Simulation summary

DFT (PBEsol) predicts that FeZrPb [Ima2] has a crystal density of 10.62 g cm⁻³, an average nearest-neighbor distance of 2.617 Å, a lattice parameter along the a axis of 5.633 Å, a cell length b of 6.146 Å, a unit-cell edge length c of 6.400 Å and a ⟨d⟩ from the Zr site to its 15 NNs of 3.166 Å. PET-OMAD-S (machine-learned potential) predicts that PbSnTeSe [Pmm2] has a volume of 30.3 Å³/atom. CAM-B3LYP gives tetragonal Na2MgSiSe4 [I-42m, #121] a theoretical lowest direct band-gap energy E_dir of 5.580 eV. DFT (PBEsol) predicts that monoclinic NiRu5Si6 [C2/m, #12] has a ΔHf of -0.61 eV per atom.